wurtzite ZnO (space group P63mc), Cr on Zn's site, charge +2, spin 1, about C3v symmetry, nucleus: Cr with 4 O at 1.78 to 1.79 Å, part of the defect and with the most spin
functional: r²SCAN on HSE06 geometries
remark: not checked against measurements
quadrupole coupling eQVzz/h of ⁵³Cr: -0.82 MHz